DFT results

Calculations on Cu2RhAg in P3m1 with r2SCAN yield a ρ × λ (directional average) of 7.949 10⁻¹⁶ Ω m², a bulk resistivity × MFP, basal plane of 6.552 10⁻¹⁶ Ω m², a ρλ figure of merit for c-axis transport of 13.85 10⁻¹⁶ Ω m², a Poisson's ratio (Voigt–Reuss–Hill average) of 0.351, a polycrystalline P-wave velocity of 4.806 km s⁻¹ and a polycrystalline transverse sound velocity of 2.305 km s⁻¹. With PBEsol, we obtain for WSiC2 in P-4m2 a ρ × λ (directional average) of 7.461 10⁻¹⁶ Ω m², a bulk resistivity × MFP, basal plane of 7.018 10⁻¹⁶ Ω m², a ρλ figure of merit for c-axis transport of 8.538 10⁻¹⁶ Ω m², a Poisson's ratio (Voigt–Reuss–Hill average) of 0.352, a polycrystalline P-wave velocity of 6.176 km s⁻¹ and a polycrystalline transverse sound velocity of 2.955 km s⁻¹. With r2SCAN, we obtain for ordered InP0.5Sb0.5 in R-3m a ρ × λ (directional average) of 12.31 10⁻¹⁶ Ω m², a bulk resistivity × MFP, basal plane of 11.51 10⁻¹⁶ Ω m², a ρλ figure of merit for c-axis transport of 14.30 10⁻¹⁶ Ω m², a Poisson's ratio (Voigt–Reuss–Hill average) of 0.322, a polycrystalline P-wave velocity of 3.939 km s⁻¹ and a polycrystalline transverse sound velocity of 2.020 km s⁻¹. With PBEsol, we obtain for WVN in R3m a ρ × λ (directional average) of 9.030 10⁻¹⁶ Ω m², a bulk resistivity × MFP, basal plane of 9.166 10⁻¹⁶ Ω m², a ρλ figure of merit for c-axis transport of 8.769 10⁻¹⁶ Ω m², a Poisson's ratio (Voigt–Reuss–Hill average) of 0.357, a polycrystalline P-wave velocity of 6.015 km s⁻¹ and a polycrystalline transverse sound velocity of 2.836 km s⁻¹. Calculations on PtAg in P4/mmm with r2SCAN yield a ρ × λ (directional average) of 8.799 10⁻¹⁶ Ω m², a bulk resistivity × MFP, basal plane of 7.026 10⁻¹⁶ Ω m², a ρλ figure of merit for c-axis transport of 17.77 10⁻¹⁶ Ω m², a Poisson's ratio (Voigt–Reuss–Hill average) of 0.381, a polycrystalline P-wave velocity of 3.861 km s⁻¹ and a polycrystalline transverse sound velocity of 1.692 km s⁻¹. With r2SCAN, we obtain for TiMo2 in I4/mmm a ρ × λ (directional average) of 7.763 10⁻¹⁶ Ω m², a bulk resistivity × MFP, basal plane of 6.245 10⁻¹⁶ Ω m², a Poisson's ratio (Voigt–Reuss–Hill average) of 0.306, a polycrystalline P-wave velocity of 6.181 km s⁻¹, a polycrystalline transverse sound velocity of 3.266 km s⁻¹ and a Debye temperature from elastic wave velocities of 434.1 K. Calculations on WNb3 in P4/mmm with PBEsol yield a ρ × λ (directional average) of 5.080 10⁻¹⁶ Ω m², a bulk resistivity × MFP, basal plane of 5.032 10⁻¹⁶ Ω m², a ρλ figure of merit for c-axis transport of 5.178 10⁻¹⁶ Ω m², a Poisson's ratio (Voigt–Reuss–Hill average) of 0.401, a polycrystalline P-wave velocity of 4.893 km s⁻¹ and a polycrystalline transverse sound velocity of 1.986 km s⁻¹. With PBEsol, we obtain for HfMoN in P3m1 a ρ × λ (directional average) of 14.27 10⁻¹⁶ Ω m², a bulk resistivity × MFP, basal plane of 14.20 10⁻¹⁶ Ω m², a ρλ figure of merit for c-axis transport of 14.40 10⁻¹⁶ Ω m², a Poisson's ratio (Voigt–Reuss–Hill average) of 0.273, a polycrystalline P-wave velocity of 5.880 km s⁻¹ and a polycrystalline transverse sound velocity of 3.287 km s⁻¹.